Simulation summary

formula, system, method, remark, core-level Hf 4f7/2 binding-energy shift (relative to the substrate's own line) [eV]
bare monoclinic HfO2(-111), "surface Hf atom (bonded to 6 O, and to N of the adsorbate; 0.9 Å below the adsorbate-free surface's top heavy atom; one of 3 alike) beside the adsorbed product of the step Sn(NMe2)4 → Sn(NMe2)3* + NMe2*, coverage 0.76 per nm²", PBEsol ΔSCF on r2SCAN+rVV10 geometries, "its lab check passed, but had no case like this; the product may have lower forms; less sure for a transition metal in a compound", 0.02